First-principles data

crystal & case & method & remark & result \\
\hline
protolysis reaction ReCl5(g) + (CH3)2NNH2(g) → Re(CH3N(CH3)NH)Cl4(g) + HCl(g) & - & PBE0-D3(BJ)//ωB97X-D3(BJ) & the same calculation in ωB97M-V missed its lab check on activation energies; strong spin-orbit coupling is left out & enthalpy barrier at 298 K with respect to the free reactants on the triplet potential energy surface -69.1 kJ/mol \\
tetragonal O3SrTi & point defect Rh_{Ti}, total magnetic moment 1 μB for q = 0 and 0 μB for q = -1 & HISS + one-dimensional multiphonon theory with HSE06 coupling & depends on the cell's size; may include a distortion of the host itself; from an extrapolated curve; other routes probably dominate; such values missed their lab check badly, and real capture can be far faster & hole capture cross-section σp at 300 K via direct multiphonon emission, defect charge q = -1 before capture 1.5e-16 cm² \\